Simulation summary

HfPd2In [P4/mmm, No. 123], -0.75% uniaxial strain parallel to [100] | r²SCAN+SOC | density of states N(E) averaged over approximately EF ± 0.2 eV 0.458 states/eV per atom | mean carrier speed at the Fermi energy 4.407 10⁵ m/s | strain-induced change in total energy 0.289 meV atom⁻¹ | σ_uniaxial (tensile > 0) -0.615 GPa
HF3 [P21/m] | ωB97X | calculated Eg (direct) 11.44 eV | median optical transition energy 22.77 eV
TiNi2Pd [P4/mmm, No. 123] | hybrid DFT (HSE06) | calculated band-gap energy 0.00 eV
Cs4IrS4 [C2/m, No. 12] | PBEsol+SOC (remark: not the ground state) | highest spin magnetic moment among all atomic sites 1.215 Bohr magnetons | largest single-atom μ_orb (magnitude) 0.303 Bohr magnetons
LaMn2SiN [Cmcm] | DFT (PBEsol) | volume 14.4 Å³ per atom
hafnium zirconate [Pmmn, No. 59] | PET-OMat-S (machine-learned potential) | volume 11.4 Å³ per atom
Co7Si [Fm-3m, No. 225] | DFT (r2SCAN) | density of states N(E) averaged over approximately EF ± 0.2 eV 0.605 states/eV per atom | spin polarization near the Fermi level -42.71 % | highest spin magnetic moment among all atomic sites 1.837 Bohr magnetons
NiMn2TiO6 [R3, No. 146] | DFT (r2SCAN) | polycrystalline shear modulus in the Voigt-Reuss-Hill approximation 82.86 GPa | VRH-averaged elastic modulus E 218.4 GPa | elastic constant C11 334.9 GPa | elastic constant C12 158.2 GPa | elastic constant C13 133.3 GPa | elastic constant C33 287.9 GPa